Simulation summary

Crystal	Symmetry	Case	Theory	Remark	Result	lab value
WC-type molybdenum mononitride	-	-	PET-OMAD-S (machine-learned potential)	-	c<sub>44</sub> 99.91 GPa	-
GeSnSSe	R3m	-	PBEsol	-	c<sub>44</sub> 39.93 GPa; Poisson's ratio (Voigt–Reuss–Hill average) 0.244; polycrystalline P-wave velocity 4.023 km s⁻¹; transverse acoustic velocity v<sub>T</sub> in polycrystalline form 2.341 km s⁻¹; Debye temperature Θ<sub>D</sub> from the average sound velocity 272.7 K	-
Zn<sub>3</sub>Ag	P-6m2, No. 187	biaxially strained by +3.6% in the (0001) plane, cell otherwise fixed	r2SCAN	-	mean in-plane stress σ<sub>∥</sub> (positive = tensile) 6.428 GPa	-
KLiPb2Cl6	P4/mmm	-	LDA	-	V/N 33.2 Å^3/atom	-
ordered InP<sub>0.5</sub>As<sub>0.5</sub>	P-4m2, No. 115	-	LDA	-	E<sub>form</sub> -0.21 eV per atom	-
orthorhombic calcium dichloride	Pnnm, No. 58	-1.2% equibiaxial strain in (010)	HSE06@PBE	doubtful: the cell may not be fully relaxed	calculated energy band gap 6.98 eV	unstrained CaCl2 (Pnnm): band gap = 10.5 eV (single crystal, XPS and quantum yield)
Zr5TiN6	Pmmm	-	AM05	-	near-Fermi-level density of states (DOS, window half-width ≈ 0.4 eV) 0.351 states/eV per atom	-
MgSr	Pm-3m, No. 221	under an applied pressure of 2 GPa	PET-MAD-S 1.6 (machine-learned potential)	-	V/N 34.0 Å^3/atom	-
β-copper tetraiodomercurate	I-42m, No. 121	-	GFN1-xTB (tight binding)	-	hole effective mass m<sub>h</sub>* harmonically averaged over directions 1.362 m0	-
ordered Mg<sub>1.5</sub>Zn<sub>1.5</sub>Al<sub>2</sub>N<sub>4</sub>	C2, No. 5	uniaxial strain ε = +3% along [010]	r2SCAN	-	E<sub>strained</sub> − E<sub>unstrained</sub> 5.838 meV per atom; longitudinal stress in uniaxial tension (+) or compression (−) 5.566 GPa	-
Hf<sub>3</sub>BC<sub>2</sub>	I4/mmm, No. 139	-	PET-OMAD-S (machine-learned potential)	-	lowest q = 0 optical phonon frequency ν<sub>opt</sub> (minus sign if imaginary) 111.2 cm^-1	-
famatinite-type Cu<sub>3</sub>AsSe<sub>4</sub>	-	uniaxial strain ε = -1.5% along [001]	r2SCAN	-	near-Fermi-level density of states (DOS, window half-width ≈ 0.2 eV) 0.281 states/eV per atom	-